Compound, Case, Method, Remark, Result
"otherwise hydrogen-covered, 2×1-reconstructed (001) surface of silicon", "reaction SnH3* + H* → SnH2* + H2(g) (elimination from an adsorbed fragment; the group's H leaves with the other site's H) at the two atoms of one dimer (Si-SnH3 and Si-H), 2.36 nm² cell", r2SCAN+rVV10, "its k-points omit Γ, so the gap may be too wide", computed thin-slab band gap including surface states before the reaction 1.98 eV; computed gap between the highest occupied and lowest unoccupied levels of the thin slab at the transition state (surface states included) 1.21 eV
"7.6×10²⁰ cm⁻³ S-doped SiC (polytype 3C, F-43m, Si-site dopant fraction 1.56%)", "periodic array of neutral dopants, at the undoped r2SCAN lattice, site symmetry -43m, no spin-orbit coupling", TASK on r2SCAN geometries, "not checked against measurements; another form is close in energy, and other methods may prefer it", "change in VBM energy due to doping, with the host atom cores as reference -0.034 eV; valence-band-edge spectral weight after doping 97 %; S-projected weight of the valence-band edge 0.2 %; CBM shift upon doping, with host-core alignment -0.137 eV; spectral weight retained by the conduction band edge 96 %; sulfur character of the conduction band edge 5.9 %"